Calculated properties

Calculations on the gallium titanium tantalum oxide GaTiTaO6 in P4_2nm, #102 with TASK yield a calculated offset of the lowest direct gap above the band gap from the TASK meta-GGA of 0.00 eV. Calculations on aluminum antimonide (AlSb) with TASK yield a calculated offset of the lowest direct gap above the band gap from the TASK meta-GGA of 0.85 eV. With TASK, we obtain for the magnesium mercury telluride MgHgTe2 in I-42d, #122 a calculated offset of the lowest direct gap above the band gap from the TASK meta-GGA of 0.00 eV. With TASK, we obtain for zinc indate (ZnIn2O4) in P4_122, #91 a calculated offset of the lowest direct gap above the band gap from the TASK meta-GGA of 0.00 eV.